## Ge₃NiPdRu₂Si (P1), P1-ordered, unlike-pair fraction 50%
PET-OMat-S (machine-learned potential) results
enthalpy of formation: -0.35 eV atom⁻¹

## Ag₂BaF₈Ir (P2/m)
SevenNet-l3i5 (machine-learned potential) results
enthalpy of formation: -1.96 eV atom⁻¹

## As₄In₇PSb₂ (R3m)
PET-OMat-S (machine-learned potential) results
enthalpy of formation: -0.17 eV atom⁻¹

## BeCuGaSe₃ (Cc)
MACE-MPA-0+D3(BJ) (machine-learned potential) results
enthalpy of formation: -0.55 eV atom⁻¹

## NaCuZrO3 (Cmcm)
r²SCAN results
enthalpy of formation: -2.35 eV atom⁻¹

## Co₂PtSi₄Ti (Pm)
WC results
remark: doubtful: it includes the strain energy of another functional's geometry
enthalpy of formation: -0.48 eV atom⁻¹

## As₄BGa₄Sb (R3m)
TM results
remark: doubtful: it includes the strain energy of another functional's geometry
enthalpy of formation: -0.02 eV atom⁻¹

## CoCuRuTa (Pmmm)
r²SCAN results
enthalpy of formation: -0.12 eV atom⁻¹

## K2LiMnH6 (P-3m1)
GGA-PBEsol results
enthalpy of formation: -0.23 eV atom⁻¹

## CoNi₄W₃ (P4/mmm)
SCAN results
remark: doubtful: it includes the strain energy of another functional's geometry
enthalpy of formation: 0.08 eV atom⁻¹

## HgPb₄Se₅ (R-3m)
GGA-PBEsol results
enthalpy of formation: -0.44 eV atom⁻¹

## Ga₂Ir₂Pb (P6₃/mmc)
r²SCAN results
enthalpy of formation: -0.17 eV atom⁻¹